Calculated properties

We ran PBE on the (11-20) surface plane of LiNbO3-type LiTaO3 (thickness t = 10.3 Å) and found that its E_vac − E_CBM is 3.31 eV.
When N substituting for C (N_C) (site 6 of 8) in trigonal C2 Si1 Ti1 (P3m1, #156) (1 in every 24 substituted) is calculated with PBEsol, the net magnetic moment of the simulation cell (spin only) is 1 μB and the largest local magnetic moment (spin contribution) is 0.083 μB.
When tetragonal Cl3 K1 Sr1 (P4/mbm, #127) is calculated with PBE+D3(BJ)+SOC, the calculated energy band gap is 4.81 eV.
When a neutral Ti vacancy (V_Ti) (next to 2 C and 4 N) in tetragonal C1 N1 Ti2 (P4/mmm, #123) (32 atoms per supercell, pure elements as reference) is calculated with PW91 (remark: doubtful: it includes the strain energy of another functional's geometry), the defect formation enthalpy ΔH_f is 5.16 eV.
When the (100) surface of Pd2Co3NiO6 (C2/m) (14.2 Å film) is calculated with PET-OMat-S (machine-learned potential), the surface energy γ is 0.90 J m⁻².
We ran PBE+D3(BJ) on a two-dimensional (2D) nanosheet of rhombohedral Bi2 Se1 Te2 (R3m, #160) (layer count 2) and found that its cleaving energy is 0.48 J m⁻².
We ran r2SCAN on the (110) surface of ScAlN2 (P4/mmm) (12.8 Å film) and found that its valence band maximum below the vacuum level is 3.66 eV.
We ran PET-OMat-S (machine-learned potential) on a sheet of WMo2S6 and found that its formation enthalpy is -0.88 eV per atom.
When the (11-20) surface of GeSi2 (P3m1) (7.8 Å film, hydrogen-capped) is calculated with HSE06, the calculated smallest direct gap is 1.846 eV.
When the (010) surface of Hg3S2Se (Cm) (6.3 Å film) is calculated with PBE+D3, the E_vac − E_CBM is 4.64 eV.
We ran r2SCAN on orthorhombic La1 Sc1 (Pmma, #51) and found that its volume per atom is 31.0 A^3/atom.
When the (110) surface plane of zinc-blende Si0.5Ge0.5 (d_slab = 6.0 Å, hydrogen termination) is calculated with SCAN, the valence band maximum below the vacuum level is 4.96 eV.